Relaxed structures from a DFT study of a Ge vacancy near the interface of SiO2 on Ge(001)

They can include metastable forms and reference structures, such as a clean host or a free molecule. Learned potentials proposed many of the starting structures, and made any amorphous part.

A periodic cell (Ge95H4O71Si30, charge -2), relaxed in r2SCAN:
200
Lattice="11.3532 0 0 0 11.3532 0 -0.0758 -0.4005 28.642" pbc="T T T"
O 11.349 5.686 0.363
O 5.65 11.208 0.363
Ge 9.823 10.098 0.675
Ge 6.941 6.859 0.794
Ge 10.278 4.37 0.886
Ge 4.512 10.039 1.045
Ge 6.699 1.108 1.055
Ge 1.999 1.83 1.108
Ge 3.643 3.675 1.053
Ge 1.142 6.777 1.167
Ge 8.436 5.461 2.157
Ge 11.176 8.563 2.176
Ge 0.053 2.728 2.302
Ge 5.656 8.326 2.313
Ge 8.438 11.27 2.296
Ge 5.462 2.718 2.37
Ge 2.712 5.448 2.446
Ge 2.861 11.281 2.377
Ge 9.818 7.008 3.599
Ge 9.901 1.322 3.678
Ge 7.027 4.106 3.665
Ge 4.196 6.928 3.72
Ge 1.337 9.83 3.661
Ge 7.09 9.764 3.731
Ge 4.226 1.259 3.891
Ge 1.322 4.096 3.896
Ge 8.454 2.709 5.107
Ge 5.641 5.529 5.13
Ge 11.223 5.602 5.126
Ge 2.751 8.382 5.093
Ge 8.475 8.351 5.148
Ge 11.302 11.238 5.12
Ge 5.668 11.168 5.196
Ge 2.774 2.676 5.259
Ge 9.835 4.157 6.545
Ge 9.896 9.794 6.547
Ge 1.333 1.265 6.614
Ge 7.076 1.275 6.574
Ge 4.228 4.121 6.59
Ge 1.341 6.974 6.551
Ge 7.032 6.956 6.562
Ge 4.172 9.773 6.555
Ge 5.636 2.685 8.001
Ge 11.261 2.729 7.967
Ge 2.777 5.547 7.969
Ge 8.435 5.543 7.994
Ge 5.597 8.36 7.967
Ge 11.301 8.391 7.994
Ge 2.767 11.196 7.998
Ge 8.484 11.205 7.983
Ge 4.2 1.256 9.415
Ge 9.875 1.298 9.397
Ge 1.366 4.108 9.392
Ge 7.046 4.12 9.421
Ge 4.193 6.955 9.402
Ge 9.868 6.958 9.411
Ge 1.348 9.799 9.434
Ge 7.015 9.794 9.376
Ge 11.304 -0.081 10.831
Ge 2.769 2.674 10.831
Ge 8.439 2.67 10.83
Ge 5.597 5.522 10.82
Ge 11.309 5.53 10.817
Ge 2.807 8.396 10.817
Ge 8.424 8.388 10.813
Ge 5.611 11.177 10.843
Ge 4.268 4.031 12.237
Ge 9.904 4.072 12.219
Ge 1.379 6.982 12.204
Ge 7.001 6.968 12.242
Ge 9.811 9.874 12.192
Ge 1.442 1.199 12.321
Ge 6.965 1.311 12.265
Ge 4.127 9.837 12.305
Ge 11.307 8.497 13.535
Ge 2.829 5.489 13.568
Ge 8.431 5.481 13.576
Ge 8.363 -0.11 13.695
Ge -0.019 2.64 13.679
Ge 5.565 8.401 13.696
Ge 5.364 2.422 13.813
Ge 3.061 0.089 13.905
Ge 9.91 6.97 14.792
Ge 7.03 3.962 14.894
Ge 1.472 4.069 15.046
Ge 1.456 9.802 15.029
Ge 9.872 1.239 15.121
Ge 4.16 6.911 15.09
Ge 6.82 9.944 15.165
Ge 0.431 6.11 16.167
Ge 8.628 8.53 16.234
Ge 3.432 2.676 16.272
Ge 8.781 3.036 16.342
Ge 5.547 5.261 16.309
Ge 2.246 7.845 16.299
Ge 11.065 10.871 16.446
H 9.855 4.111 16.518
Ge 5.069 0.251 16.583
O 9.951 9.54 16.791
O 4.312 4.117 16.887
O 6.457 1.034 17.439
O 10.906 6.036 17.735
O 2.546 2.302 17.82
O 6.43 5.741 17.801
O 8.245 7.705 17.751
H 2.518 8.135 17.776
O 4.436 10.513 17.914
O 8.404 2.653 18.053
O 5.682 8.188 18.089
O 11.276 -0.033 18.178
Si 6.897 7.157 18.427
Si 7.054 1.967 18.605
O 1.324 4.507 18.721
Si 5.11 9.454 18.916
O 5.999 3.092 19.059
Si 2.288 3.264 19.071
Si 0.195 5.577 19.136
O 8.918 10.538 19.307
Si 10.522 10.729 19.477
O 3.61 3.935 19.695
O 6.343 10.069 19.745
O 0.836 6.872 19.882
O 11.062 9.26 19.9
O 7.337 1.132 19.964
O 7.217 7.106 20.046
O 4.068 8.859 19.997
O 10.441 4.897 20.09
Si 5.119 3.791 20.177
Si 7.618 10.918 20.179
O 1.633 2.41 20.294
O 5.591 5.274 20.534
O 10.782 0.4 20.712
Si 0.503 8.186 20.762
O 9.513 2.674 21.213
Si 6.89 5.964 21.15
Si 9.586 4.287 21.301
O 8.104 4.906 21.258
O 1.859 8.877 21.328
Si 3.399 8.387 21.366
O 3.362 6.764 21.501
O 5.161 3.005 21.602
Si 10.412 1.475 21.844
Si 1.625 2.894 21.834
O 1.676 4.542 21.822
O 7.861 10.643 21.756
O 11.06 7.672 22.093
O 0.358 2.171 22.508
Si 2.657 5.677 22.476
O 4.175 9.055 22.627
O 2.887 2.417 22.715
O 10.319 4.637 22.714
O 6.511 6.461 22.665
Si 4.249 3.266 22.91
Si 8.173 0.073 23.13
O 9.653 0.705 23.056
O 3.85 4.822 23.18
O 7.154 1.305 23.377
O 1.747 6.551 23.495
O 4.853 0.124 23.572
Si 0.358 7.4 23.556
Si 4.355 9.985 23.934
O 8.321 5.343 24.141
Si 5.788 1.264 24.23
O 5.06 2.7 24.169
Si 9.911 5.159 24.18
Si 7.071 6.339 24.188
O 0.634 8.837 24.233
O 7.974 10.375 24.343
O 10.664 6.562 24.454
O 7.574 7.806 24.616
O 2.922 10.161 24.648
O 5.511 9.375 24.907
Si 7.115 9.261 25.135
Si 1.629 9.478 25.318
O 10.227 4.136 25.398
O 6.13 5.731 25.386
O 6.108 0.993 25.801
O 8.312 2.431 26.059
O 0.794 10.555 26.204
O 2.182 8.286 26.265
Si 9.212 3.681 26.581
H 9.67 7.987 26.637
O 7.529 9.349 26.707
Si 6.89 2.045 26.757
O 6.02 3.43 26.827
Si 6.537 4.973 26.786
O 8.169 4.903 26.924
Si 8.655 8.534 27.564
Si 0.8 10.84 27.807
O 9.961 3.235 27.931
Si 2.441 8.34 27.855
O 1.667 0.824 28.073
O 5.93 5.728 28.091
O 7.219 1.462 28.209
O 3.944 8.82 28.182
H 3.912 3.626 28.256
O 10.729 -0.343 28.546
O 2.099 6.901 28.462
O 8.032 7.383 28.487
O 1.449 9.489 28.481

A periodic cell (Ge95H4O71Si30, charge -4), relaxed in r2SCAN:
200
Lattice="11.3532 0 0 0 11.3532 0 -0.0758 -0.4005 28.642" pbc="T T T"
O 11.349 5.681 0.349
O 5.629 11.221 0.343
Ge 9.8 10.081 0.694
Ge 6.905 6.835 0.76
Ge 10.266 4.373 0.882
Ge 4.506 10.044 1.046
Ge 6.689 1.105 1.055
Ge 1.981 1.832 1.104
Ge 3.63 3.677 1.052
Ge 1.129 6.774 1.175
Ge 8.42 5.475 2.134
Ge 11.162 8.563 2.183
Ge 0.042 2.737 2.304
Ge 5.666 8.329 2.292
Ge 8.429 11.272 2.297
Ge 5.46 2.728 2.36
Ge 2.856 11.29 2.38
Ge 2.707 5.451 2.453
Ge 9.802 7.006 3.598
Ge 9.893 1.33 3.681
Ge 7.026 4.114 3.658
Ge 4.2 6.941 3.716
Ge 1.333 9.834 3.665
Ge 7.087 9.762 3.732
Ge 4.227 1.269 3.893
Ge 1.314 4.099 3.906
Ge 8.453 2.725 5.111
Ge 5.644 5.542 5.126
Ge 11.23 5.615 5.129
Ge 2.757 8.394 5.097
Ge 8.477 8.359 5.147
Ge 11.305 11.25 5.119
Ge 5.669 11.181 5.192
Ge 2.78 2.688 5.255
Ge 9.842 4.17 6.549
Ge 9.9 9.806 6.55
Ge 1.343 1.276 6.614
Ge 7.073 1.29 6.579
Ge 4.226 4.138 6.592
Ge 1.345 6.986 6.561
Ge 7.039 6.963 6.568
Ge 4.183 9.788 6.562
Ge 5.643 2.707 7.998
Ge 11.271 2.745 7.961
Ge 2.787 5.569 7.979
Ge 8.445 5.556 8.003
Ge 5.607 8.37 7.97
Ge 11.312 8.411 7.999
Ge 2.78 11.21 8
Ge 8.489 11.222 7.982
Ge 4.211 1.278 9.418
Ge 9.885 1.317 9.394
Ge 1.37 4.128 9.395
Ge 7.049 4.133 9.43
Ge 4.207 6.969 9.419
Ge 9.882 6.975 9.419
Ge 1.367 9.818 9.443
Ge 7.026 9.805 9.379
Ge 11.322 -0.053 10.822
Ge 2.774 2.699 10.83
Ge 8.447 2.68 10.826
Ge 5.605 5.525 10.838
Ge 11.318 5.552 10.829
Ge 2.828 8.42 10.83
Ge 8.437 8.402 10.818
Ge 5.63 11.2 10.837
Ge 9.895 4.091 12.221
Ge 1.418 6.986 12.216
Ge 7.004 6.982 12.248
Ge 9.842 9.893 12.181
Ge 1.441 1.239 12.327
Ge 6.989 1.316 12.274
Ge 4.264 4.038 12.263
Ge 4.157 9.867 12.316
Ge -0.022 8.519 13.513
Ge 2.831 5.5 13.6
Ge 8.431 5.494 13.59
Ge 8.383 -0.119 13.692
Ge 0 2.704 13.682
Ge 5.615 8.437 13.696
Ge 5.337 2.386 13.813
Ge 3.087 0.131 13.894
Ge 9.93 7.001 14.791
Ge 6.983 3.963 14.888
Ge 1.472 9.837 15.017
Ge 9.883 1.276 15.097
Ge 1.485 4.074 15.12
Ge 4.189 6.962 15.081
Ge 6.856 9.967 15.203
Ge 0.441 6.121 16.127
Ge 8.662 8.555 16.191
Ge 3.485 2.8 16.304
Ge 8.735 3.032 16.334
Ge 5.546 5.309 16.323
Ge 2.241 7.864 16.282
Ge 11.079 10.914 16.429
Ge 4.969 0.133 16.558
H 9.788 4.117 16.579
O 9.954 9.599 16.785
O 4.234 4.319 16.999
O 6.319 1.026 17.422
O 10.915 6.049 17.719
O 6.574 5.721 17.756
O 8.298 7.77 17.751
H 2.513 8.155 17.762
O 2.599 2.331 17.859
O 8.329 2.591 18.032
O 4.435 10.422 17.983
O 5.701 8.097 18.122
O -0.043 -0.016 18.182
Si 6.986 7.139 18.407
Si 6.962 1.93 18.568
O 1.336 4.526 18.74
Si 5.144 9.37 18.943
O 5.941 3.081 19.056
Si 2.28 3.272 19.095
Si 0.185 5.582 19.113
O 8.946 10.584 19.306
Si 10.552 10.737 19.468
O 3.568 3.91 19.834
O 6.402 9.971 19.752
O 7.249 1.098 19.937
O 0.826 6.86 19.893
O 11.074 9.26 19.895
O 7.323 7.066 20.032
O 10.425 4.895 20.07
O 4.132 8.777 20.058
Si 5.114 3.808 20.19
Si 7.621 10.906 20.159
O 1.556 2.422 20.29
O 5.597 5.306 20.474
O 10.825 0.364 20.743
Si 0.507 8.182 20.756
Si 6.915 5.94 21.116
O 9.552 2.642 21.2
Si 9.588 4.259 21.277
O 8.087 4.834 21.254
O 1.874 8.853 21.326
Si 3.404 8.335 21.395
O 3.343 6.714 21.535
O 5.243 3.074 21.645
O 7.879 10.653 21.74
Si 1.618 2.873 21.834
Si 10.438 1.448 21.857
O 1.639 4.518 21.883
O 11.062 7.678 22.094
O 0.378 2.135 22.548
Si 2.631 5.646 22.518
O 2.926 2.386 22.641
O 6.522 6.444 22.63
O 10.309 4.623 22.696
O 4.159 8.994 22.677
Si 4.261 3.256 22.911
Si 8.172 0.068 23.12
O 9.653 0.7 23.069
O 3.82 4.792 23.23
O 7.147 1.295 23.37
O 1.732 6.543 23.527
O 4.862 0.083 23.563
Si 0.346 7.398 23.559
Si 4.349 9.957 23.955
O 8.315 5.332 24.118
Si 5.783 1.233 24.227
O 5.03 2.654 24.181
Si 9.902 5.145 24.16
Si 7.062 6.324 24.16
O 0.625 8.835 24.234
O 7.958 10.357 24.32
O 10.643 6.554 24.44
O 7.554 7.79 24.605
O 2.915 10.163 24.66
O 5.503 9.36 24.935
Si 7.112 9.248 25.135
O 6.113 5.7 25.34
Si 1.617 9.476 25.323
O 10.218 4.12 25.375
O 6.116 0.957 25.793
O 8.316 2.404 26.045
O 0.779 10.557 26.192
O 2.168 8.283 26.265
Si 9.205 3.665 26.566
H 9.688 8.009 26.645
Si 6.893 2.02 26.746
Si 6.518 4.949 26.749
O 7.547 9.355 26.695
O 6.014 3.401 26.785
O 8.15 4.88 26.883
Si 8.65 8.521 27.572
Si 0.769 10.838 27.8
O 9.959 3.24 27.914
Si 2.426 8.343 27.86
O 5.895 5.704 28.038
O 1.631 0.823 28.064
O 7.216 1.452 28.2
O 3.926 8.831 28.176
H 3.889 3.634 28.251
O 7.987 7.324 28.393
O 10.682 -0.365 28.502
O 2.084 6.903 28.46
O 1.427 9.491 28.469

A periodic cell (Ge95H4O71Si30), relaxed in r2SCAN:
200
Lattice="11.3532 0 0 0 11.3532 0 -0.0758 -0.4005 28.642" pbc="T T T"
O -0.001 5.599 0.398
O 5.652 11.1 0.401
Ge 9.874 10.017 0.67
Ge 10.275 4.299 0.939
Ge 6.903 6.86 0.86
Ge 6.69 1.06 0.98
Ge 3.673 3.614 1.103
Ge 4.533 9.95 1.141
Ge 2.024 1.782 1.184
Ge 1.157 6.706 1.153
Ge 8.457 5.448 2.178
Ge 11.208 8.487 2.197
Ge 8.455 11.221 2.25
Ge 5.498 2.641 2.387
Ge 0.063 2.664 2.358
Ge 5.655 8.258 2.443
Ge 2.878 11.216 2.434
Ge 2.729 5.396 2.464
Ge 9.85 6.948 3.641
Ge 9.901 1.237 3.696
Ge 7.049 4.05 3.674
Ge 1.353 9.753 3.698
Ge 4.187 6.845 3.799
Ge 7.135 9.724 3.762
Ge 4.266 1.188 3.926
Ge 1.346 4.042 3.932
Ge 8.467 2.638 5.124
Ge 11.302 11.149 5.147
Ge 5.648 5.428 5.17
Ge 11.239 5.53 5.174
Ge 2.742 8.301 5.15
Ge 8.501 8.288 5.186
Ge 5.696 11.096 5.237
Ge 2.801 2.599 5.287
Ge 1.353 1.169 6.629
Ge 7.1 1.201 6.612
Ge 4.245 4.024 6.647
Ge 9.851 4.065 6.579
Ge 1.345 6.892 6.615
Ge 7.053 6.857 6.583
Ge 4.192 9.685 6.585
Ge 9.923 9.702 6.603
Ge 11.287 2.63 7.986
Ge 2.777 5.443 8.015
Ge 8.448 5.443 8.035
Ge 5.599 8.243 7.979
Ge 2.775 11.089 8.032
Ge 8.497 11.111 8.015
Ge 5.664 2.589 8.059
Ge 11.307 8.29 8.073
Ge 4.206 1.149 9.444
Ge 9.904 1.202 9.411
Ge 1.362 4.006 9.444
Ge 4.198 6.845 9.435
Ge 7.029 9.655 9.372
Ge 7.067 4.026 9.493
Ge 9.875 6.836 9.48
Ge 1.377 9.69 9.506
Ge 8.409 8.264 10.846
Ge 5.616 11.018 10.816
Ge 2.794 2.583 10.861
Ge 8.506 2.57 10.874
Ge 5.595 5.435 10.873
Ge 11.297 5.389 10.906
Ge 2.796 8.218 10.897
Ge 11.307 11.177 10.86
Ge 7.045 1.093 12.178
Ge 9.833 9.735 12.184
Ge 1.429 1.151 12.325
Ge 4.26 3.949 12.294
Ge 1.393 6.778 12.335
Ge 6.997 6.844 12.316
Ge 4.206 9.63 12.316
Ge 9.936 3.93 12.376
Ge 11.262 8.338 13.533
Ge 5.566 2.347 13.622
Ge 8.374 5.337 13.668
Ge 2.901 11.127 13.734
Ge 8.398 11.081 13.673
Ge 2.82 5.259 13.802
Ge 5.631 8.277 13.841
Ge 0.085 2.542 13.869
Ge 9.796 6.898 14.852
Ge 7.046 3.695 15.011
Ge 1.356 9.701 15.003
Ge 9.87 1.096 15.094
Ge 3.818 1.538 15.206
Ge 3.944 6.951 15.178
Ge 6.91 9.849 15.251
Ge 1.383 4.063 15.498
O 5.644 4.134 16.077
Ge 0.252 6.139 16.269
Ge 8.636 8.458 16.331
Ge 8.9 2.887 16.374
Ge 2.059 7.865 16.403
Ge 11.043 10.769 16.417
Ge 5.36 0.106 16.478
H 9.959 3.986 16.471
O 10.096 9.324 16.773
Ge 5.119 5.53 16.942
O 2.159 3.438 17.077
O 6.548 1.073 17.399
O 10.717 6.031 17.825
H 2.437 8.231 17.834
O 4.458 10.601 17.789
O 8.228 7.844 17.946
O 6.49 5.893 17.985
O -0.023 -0.191 18.128
O 8.627 2.473 18.079
O 5.589 8.264 18.12
Si 7.182 1.964 18.582
Si 2.405 3.948 18.589
Si 6.857 7.363 18.602
O 4.021 4.368 18.764
O 1.608 5.319 18.844
O 6.287 3.255 18.923
Si 5.016 9.576 18.895
O 8.801 10.547 19.1
Si 0.156 5.938 19.223
Si 10.369 10.902 19.399
O 6.247 10.151 19.746
O 2.037 2.897 19.784
O 0.485 7.4 19.805
Si 5.229 3.976 19.852
O 3.877 9.101 19.922
O 7.303 1.154 19.971
Si 7.589 10.926 20.117
O 10.361 0.937 20.205
O 10.658 5.015 20.229
O 7.005 7.415 20.226
O 10.886 9.753 20.404
O 5.749 5.287 20.592
Si 0.357 8.514 20.957
O 4.747 3.058 21.074
O 9.238 3.035 21.291
O 8.318 5.464 21.314
Si 6.888 6.184 21.28
Si 3.337 8.566 21.337
Si 1.685 3.138 21.374
Si 9.653 4.591 21.417
O 3.34 6.938 21.365
O 1.804 9.058 21.445
Si 10.244 1.791 21.541
O 1.732 4.767 21.546
O 7.971 10.618 21.654
O 0.334 2.433 21.825
O 11.03 7.779 22.238
Si 2.685 5.817 22.34
O 2.749 2.552 22.451
Si 4.16 3.334 22.573
O 4.222 9.132 22.566
O 9.747 0.857 22.777
O 10.412 4.769 22.843
O 6.441 6.525 22.802
O 3.879 4.895 22.937
Si 8.308 0.136 22.981
O 7.231 1.324 23.184
O 4.861 0.217 23.365
O 1.792 6.591 23.441
Si 0.423 7.454 23.648
O 5.141 2.791 23.707
Si 4.453 10.088 23.853
Si 5.828 1.358 23.97
O 8.372 5.459 24.221
O 8.195 10.488 24.245
Si 9.964 5.257 24.316
Si 7.12 6.458 24.286
O 0.782 8.882 24.287
O 10.776 6.627 24.608
O 7.69 7.929 24.592
O 3.068 10.218 24.663
O 5.689 9.564 24.772
Si 7.283 9.418 25.053
Si 1.794 9.519 25.355
O 10.227 4.201 25.515
O 6.192 5.913 25.515
O 6.062 1.146 25.56
O 8.285 2.481 26.047
O 0.935 10.57 26.243
O 2.36 8.317 26.28
Si 6.813 2.099 26.636
O 7.687 9.529 26.627
O 5.97 3.499 26.706
Si 9.186 3.691 26.653
H 9.536 7.779 26.708
Si 6.527 5.019 26.853
O 8.154 4.912 27.039
Si 8.601 8.543 27.56
Si 0.88 10.799 27.85
Si 2.494 8.269 27.885
O 9.896 3.163 27.997
O 7.012 1.424 28.074
O 1.716 0.793 28.151
O 5.895 5.632 28.218
H 3.931 3.537 28.297
O 3.996 8.629 28.335
O 2.019 6.824 28.385
O 7.694 7.602 28.481
O 1.531 9.443 28.511
O 10.79 10.931 28.561

A periodic cell (Ge95H4O71Si30), relaxed in r2SCAN:
200
Lattice="11.3532 0 0 0 11.3532 0 -0.0758 -0.4005 28.642" pbc="T T T"
O 8.028 7.963 0.004
O 0.026 5.665 0.405
O 5.691 11.164 0.436
Ge 9.913 10.09 0.638
Ge 10.297 4.357 0.915
Ge 6.934 6.873 0.85
Ge 6.718 1.127 1.023
Ge 3.712 3.682 1.118
Ge 2.069 1.839 1.173
Ge 1.18 6.761 1.186
Ge 4.568 10.013 1.165
Ge 8.474 5.474 2.19
Ge 11.231 8.561 2.197
Ge 8.5 11.28 2.247
Ge 0.102 2.73 2.342
Ge 5.526 2.709 2.423
Ge 5.702 8.308 2.433
Ge 2.759 5.455 2.489
Ge 2.914 11.287 2.454
Ge 9.872 7.015 3.635
Ge 9.945 1.304 3.694
Ge 7.086 4.107 3.711
Ge 1.383 9.819 3.709
Ge 4.228 6.915 3.804
Ge 7.176 9.787 3.759
Ge 1.374 4.1 3.943
Ge 4.293 1.265 3.956
Ge 8.518 2.704 5.143
Ge 5.692 5.515 5.188
Ge 11.277 5.611 5.174
Ge 2.792 8.38 5.159
Ge 8.544 8.366 5.194
Ge -0.008 11.23 5.159
Ge 5.742 11.17 5.244
Ge 2.838 2.684 5.318
Ge 7.144 1.279 6.628
Ge 9.901 4.149 6.589
Ge 1.388 6.977 6.622
Ge 7.093 6.952 6.601
Ge 4.238 9.771 6.599
Ge 9.96 9.789 6.617
Ge 1.397 1.247 6.651
Ge 4.291 4.128 6.672
Ge 0.004 2.734 7.997
Ge 8.492 5.534 8.038
Ge 2.838 5.567 8.045
Ge 5.661 8.36 8.006
Ge 8.55 11.212 8.042
Ge 5.701 2.674 8.07
Ge 0.003 8.387 8.082
Ge 2.823 11.171 8.053
Ge 9.982 1.306 9.421
Ge 7.08 9.779 9.419
Ge 4.249 1.237 9.464
Ge 1.446 4.104 9.455
Ge 7.112 4.115 9.493
Ge 9.921 6.93 9.475
Ge 4.25 7.004 9.477
Ge 1.419 9.784 9.536
Ge 0.021 -0.063 10.897
Ge 2.853 2.664 10.896
Ge 8.583 2.678 10.863
Ge 0.021 5.502 10.874
Ge 5.648 5.55 10.859
Ge 8.486 8.381 10.857
Ge 5.651 11.149 10.876
Ge 2.853 8.39 10.977
Ge 7.154 1.197 12.192
Ge 9.905 9.852 12.224
Ge 10.032 4.038 12.334
Ge 4.294 4.088 12.286
Ge 1.444 6.87 12.33
Ge 7.044 6.976 12.282
Ge 1.453 1.292 12.411
Ge 4.237 9.857 12.457
Ge 0.061 8.5 13.545
Ge 5.909 2.735 13.557
Ge 8.572 5.547 13.551
Ge 8.43 11.153 13.727
Ge 2.78 5.305 13.789
Ge 5.571 8.287 13.81
Ge 0.029 2.609 13.931
Ge 2.915 0.073 13.982
Ge 9.951 7.046 14.81
Ge 7.316 4.115 15.029
Ge 9.863 1.116 15.223
Ge 4.107 6.787 15.168
Ge 1.457 9.763 15.175
Ge 6.928 9.789 15.179
Ge 4.517 1.868 15.328
Ge 1.322 4.079 15.579
O 4.393 3.477 16.227
Ge 5.421 4.997 16.242
Ge 0.329 6.237 16.288
Ge 8.597 8.376 16.316
Ge 2.269 7.82 16.422
Ge 8.962 2.99 16.473
Ge 10.983 10.693 16.523
Ge 5.612 0.052 16.587
H 10.111 3.988 16.616
O 9.95 9.315 16.951
O 1.852 3.222 17.128
O 6.98 0.788 17.448
O 7.966 7.393 17.65
O 10.725 6.186 17.802
O 4.564 10.65 17.835
O 5.975 5.613 17.852
H 2.573 8.147 17.879
O 5.491 8.222 17.962
O -0.032 -0.222 18.206
O 8.548 2.699 18.183
Si 6.555 7.05 18.36
Si 7.241 1.865 18.634
Si 2.211 3.76 18.636
O 5.994 2.859 18.791
O 1.526 5.217 18.767
Si 5.057 9.499 18.871
O 3.767 4.042 18.986
Si 0.143 5.929 19.198
O 8.861 10.412 19.257
Si 10.407 10.864 19.51
O 6.312 10.02 19.721
O 1.676 2.767 19.825
Si 5.082 3.654 19.839
O 0.545 7.349 19.846
O 3.919 9.042 19.912
O 7.395 1.073 20.031
O 6.724 7.141 19.986
O 10.611 4.973 20.142
Si 7.604 10.827 20.19
O 10.36 0.917 20.28
O 11.002 9.745 20.493
O 5.813 4.885 20.554
Si 0.429 8.461 21.001
O 4.736 2.758 21.141
Si 6.794 5.997 21.14
O 8.318 5.504 21.21
O 9.165 3.028 21.282
Si 9.613 4.583 21.346
O 3.383 6.852 21.342
Si 3.404 8.481 21.332
Si 1.537 3.088 21.424
O 1.676 4.722 21.527
O 1.881 8.978 21.495
Si 10.154 1.781 21.605
O 7.859 10.548 21.76
O 0.203 2.441 22.008
Si 2.683 5.738 22.302
O 11.065 7.735 22.26
O 2.637 2.486 22.452
Si 4.088 3.19 22.568
O 4.302 9.041 22.557
O 6.379 6.409 22.667
O 9.64 0.832 22.817
O 10.388 4.792 22.758
O 3.865 4.78 22.854
Si 8.213 0.11 23.053
O 7.165 1.323 23.261
O 4.87 0.131 23.409
O 1.824 6.535 23.427
Si 0.447 7.381 23.664
O 4.991 2.7 23.794
Si 4.451 9.996 23.856
Si 5.76 1.314 24.046
O 8.345 5.424 24.132
Si 7.079 6.409 24.144
Si 9.936 5.218 24.245
O 8.117 10.482 24.336
O 7.642 7.894 24.421
O 0.758 8.797 24.354
O 10.779 6.552 24.601
O 3.035 10.142 24.6
O 5.636 9.475 24.839
Si 7.238 9.322 25.049
O 10.193 4.139 25.426
O 6.175 5.901 25.414
Si 1.791 9.48 25.366
O 6.009 1.141 25.643
O 8.258 2.476 26.064
O 0.973 10.574 26.246
O 2.393 8.32 26.319
Si 9.175 3.7 26.61
O 7.643 9.322 26.626
Si 6.784 2.13 26.667
O 5.963 3.546 26.718
H 9.632 7.755 26.71
Si 6.536 5.067 26.78
O 8.162 4.949 26.957
Si 8.684 8.495 27.568
Si 0.93 10.841 27.846
Si 2.539 8.314 27.919
O 9.911 3.237 27.968
O 1.778 0.831 28.143
O 7.012 1.51 28.126
O 5.944 5.775 28.122
H 3.994 3.625 28.323
O 4.038 8.707 28.35
O 2.092 6.871 28.451
O 1.565 9.488 28.532
O 10.842 -0.348 28.559
